Computed values

Calculations on an S atom (bonded to 2 H) of gaseous hydrogen sulfide (H2S) (isolated molecule) with r²SCAN+rVV10 yield an internuclear distance of the sulfur-hydrogen bond of 1.34 angstrom.

With r²SCAN+rVV10, we obtain for an S atom (bonded to H and C, and to 2 Co of the surface) of intact adsorbed MeSH on bare (0001)-oriented cobalt surface (coverage 1.19 per nm²) (remark: at best metastable, as a reacted form is lower) an internuclear distance of the sulfur-hydrogen bond of 1.36 angstrom, an internuclear distance of the sulfur-carbon bond of 1.82 angstrom, a d(S–Co_surf) of 2.20 angstrom and a Δz above the uppermost heavy atom of the adsorbate-free surface of 1.9 angstrom.

With r²SCAN+rVV10, we obtain for an S atom (in SH; bonded to H, and to Al of the surface) of reacted H2S (split into SH (on Al) and H (on N)) on clean AlN(10-10) (coverage 1.08 per nm²) (remark: other products may be lower) an internuclear distance of the sulfur-hydrogen bond of 1.35 angstrom, a d(S–Al_surf) of 2.24 angstrom and a Δz above the uppermost heavy atom of the adsorbate-free surface of 2.3 angstrom.

Calculations on an S atom (bonded to H and C, and to 2 Ru of the surface) of intact adsorbed MeSH on bare (0001)-oriented ruthenium surface (coverage 0.99 per nm²) with r²SCAN+rVV10 (remark: at best metastable, as a reacted form is lower) yield an internuclear distance of the sulfur-hydrogen bond of 1.36 angstrom, an internuclear distance of the sulfur-carbon bond of 1.82 angstrom, a d(S–Ru_surf) of 2.31 angstrom and a Δz above the uppermost heavy atom of the adsorbate-free surface of 1.9 angstrom.